Calculated properties

## tetragonal TaTiZnGa (No. 119)
HSE results
calculated E$_{gap}$: 0.00 eV

## Hf2ZrS6 (Cm), -1% uniaxial strain along [100]
GGA-PBEsol results
remark: without LO-TO splitting
highest optical phonon frequency at Γ: 403 1/cm